At the LAK on r2SCAN geometries level, an O atom (bonded to 2 In and 2 Ga; 3.74 Å from the defect) at interstitial H (charge +1; as a hydroxyl; nearest metals Zn at 2.2 Å, Zn at 2.4 Å, Zn at 2.7 Å, In at 2.7 Å and In at 2.9 Å) in InGaZnO4 (amorphous) (remark: such values missed their lab check; a learned potential made the glass) shows a nuclear quadrupole coupling constant C_Q of ¹⁷O of -2.12 MHz.
At the r2SCAN on r2SCAN+rVV10 geometries level, one HCl molecule in organosilicate glass (SiCOH) with two methyl groups to three Si (modelled as Si27C18O45H54) (at one cell's bottleneck, centred 1.64 Å from the nearest atom of the undisturbed glass, closest contact H to O 1.78 Å) (remark: not checked against measurements; the glass is a bond-switching model; what the saddle joins is unconfirmed; one of the path's saddles is unconfirmed, so the barrier may be too low; a lower path may be missing; the top is approximate, as no saddle converged) shows an overall permeation barrier along the optimal minimum-energy path (MEP) through the glass, referenced to the isolated gas species of 0.32 eV and a diffusion energy barrier ΔE_diff (top of the easiest pathway through the glass, with the lowest-energy site as zero) of 0.62 eV.
At the r2SCAN+rVV10 level, a single Te atom adsorbed on a suspended 2H-MoS2 monolayer shows a stable charge state at midgap Fermi level of 0.00 e.
According to PBEsol, the (557) facet of Ir (Fm-3m) (off-cut from (111), not reconstructed) (remark: not checked against measurements) has a surface formation energy of 2.95 J m-2.
At the rev-vdW-DF2//r2SCAN+rVV10 level, the reaction [C5H7O2]* + Mo(NtBu)2(NMe2)2 → NMe2* + [C5H7O2]Mo(NtBu)2(NMe2)* (Mo(NtBu)2(NMe2)2 = bis(tert-butylimido)bis(dimethylamido)molybdenum) at a full inhibitor layer of acetylacetone (enol) (bound by Hacac → C5H7O2* + ½ H2; 2.7 per nm²), less one molecule per cell, on bare W(110) (1.48 nm² cell) (remark: not checked against measurements) shows an energy of the adsorbed products relative to the separated reactants of -0.44 eV.
At the r2SCAN ΔSCF on r2SCAN+rVV10 geometries level, an O atom (in Cl3GeH2HfO3; bonded to H and Ge; accepting an H bond from O, donating an H bond to O; one of 2 alike) of the adsorbed product of the step Ge-O-H* + HfCl4 → Ge-O-HfCl3* + HCl (earlier: GeCl4 binds at O-H and loses Cl as HCl, then H2O replaces the grafted group's Cl with OH, releasing HCl (three times)) on α-cristobalite SiO2(101) with 4.9 Q³ silanols/nm² (adsorbed at a surface density of 0.61 × 10¹⁴ per cm²) (remark: not checked against measurements; the product may have lower forms) shows an oxygen 1s core-electron binding energy shift (ΔCEBE) from O bonded to 2 H in gaseous H2O of -2.03 eV, an O 1s binding-energy shift excluding final-state relaxation, relative to O coordinated to 2 H in gaseous H2O of 0.63 eV and a core-hole screening part of the O 1s CLS relative to O coordinated to 2 H in an isolated H2O molecule of -2.66 eV.
At the LDA level, Sc,F-codoped polar orthorhombic HfO2 (Pca2₁) with Sc on 6.25% of cation sites and F on 3.12% of anion sites (zero stress, single Hf30Sc2O62F2 SQS cell, homogeneous polarization switching with polar and spacer layers interchanged) (remark: the same calculation in r2SCAN+rVV10 missed its lab check; another path to the same state is lower; real films switch at far lower fields) shows a homogeneous-switching coercive field from the path's steepest slope, forward of 23.2 MV/cm and an intrinsic switching field from the maximum slope of the energy path, backward of 17.5 MV/cm.
At the RPBE level, HgCd2 (I4/mmm) shows a unit-cell edge length a of 4.152 Å and a unit-cell parameter c of 8.946 Å. Experimentally, HgCd2 (I4/mmm) has a = 3.965, c = 8.607 Å (MoSi2 type).
According to rev-vdW-DF2, cyclo[CH(SiI2)CHCHCHCH]* → cyclo[CH(SiI)CHCHCHCH]* + I* on Si-terminated IrSi(011) (b < a < c) (remark: not checked against measurements) has a surface reaction energy ΔE, each adsorbate in its own cell of -0.10 eV.
According to PBEsol, randomly placed interstitial H atoms in Al3Sc (Pm-3m) (2.9 per 100 lattice sites, begun on the site that a DFT search chose) (remark: the interstitials may not be on their most stable site) has a typical nearest-neighbour H–H separation of 5.58 Å, a typical d_NN(H→Sc) of 2.04 Å, a typical d_NN(H→Al) of 1.86 Å, a typical nearest-neighbour Sc–Sc separation of 4.06 Å, a typical d_NN(Sc→Al) of 2.85 Å and a typical nearest-neighbour Al–Al separation of 2.86 Å.
At the r2SCAN+rVV10//rev-vdW-DF2 level, the surface step CO2(ads) → CO(ads) + O(ads) on CsCl-structured RuSi(110) with mixed Ru/Si termination (remark: not checked against measurements) shows a surface reaction energy ΔE, each adsorbate in its own cell of -1.20 eV.
At the PBEsol (partly with r2SCAN force constants) + T-matrix and Boltzmann transport level, N(O) in alpha-BeO (q = -1, defect density 1×10²⁰ cm⁻³, without phonon-carrier scattering) (remark: the same calculation in r2SCAN missed its lab check on dopants that give free carriers; the defect's scattering is probably a little low; the change in the bonds probably reaches beyond the atoms calculated) shows a ⟨τ_ph-def⁻¹⟩ at 3 THz of 0.034 ns⁻¹, a ⟨τ_ph-def⁻¹⟩ at 4 THz of 0.14 ns⁻¹, a ⟨τ_ph-def⁻¹⟩ at 6 THz of 0.90 ns⁻¹, a ⟨τ_ph-def⁻¹⟩ at 8 THz of 3.2 ns⁻¹, a ⟨τ_ph-def⁻¹⟩ at 12 THz of 21 ns⁻¹ and a ⟨τ_ph-def⁻¹⟩ at 16 THz of 22 ns⁻¹.
According to HSE06, an O atom (bonded to 3 Al at 1.76 to 1.93 Å; 5.0 Å into the amorphous Al2O3 from the interface) in a stack of amorphous Al2O3 on the (-201) surface of β-Ga2O3 (remark: one small model of the interface; the glass has partly ordered) has a net charge on O from ground-state IAO population analysis of -0.90 e.
According to CCSD(T)//ωB97X-D3(BJ), the gas-phase ion-pair formation e⁻ + WO2Me2 → WO2Me⁻ + CH3⁺ + e⁻ (remark: not checked against measurements; some of this molecule's thresholds have a large triples correction) has a thermochemical threshold E_th(0 K) of 11.31 eV.
At the harmonic transition-state theory on optB88-vdW//rev-vdW-DF2 level, the elementary step CH2OH* → HCHO* + H* on β-Mo2N(001) (Mo/N termination) (remark: the same calculation in rev-vdW-DF2 missed its lab check on barriers; the program warned about an electronic state) shows a log10 k_f(200 °C) in s⁻¹ of 7.7, a log10 k_f(300 °C) in s⁻¹ of 8.6 and a log10 k_f(400 °C) in s⁻¹ of 9.3.
According to r2SCAN on HSE06 geometries, Mn(Ga) in beta-Ga2O3 (C2/m) (charge 0, spin 2, on the Ga site with 6 O at a mean 2.00 Å, about C1 symmetry, nucleus: Ga with 4 O at 1.83 to 1.87 Å, 3.28 Å from the atom with the most spin, mean of 2 alike) has a ⁶⁹Ga nuclear quadrupole coupling eQV_zz/h of 14.5 MHz and a net spin within the atom's Voronoi cell of 0.003 electrons.